C on Al's site next to Ga on Al's site in alpha-Al2O3 [R-3c] (charge +3, spin 1, about C1 symmetry, nucleus: Al with 6 O at 1.83 to 2.00 Å, 3.26 Å from the atom with the most spin) was studied in HSE06 (remark: the isotropic part lacks core polarization), where its isotropic ²⁷Al HFCC equals -14.8 MHz and its axial part b of the aluminum-27 hyperfine interaction (A∥ = A_iso + 2b) equals 0.63 MHz.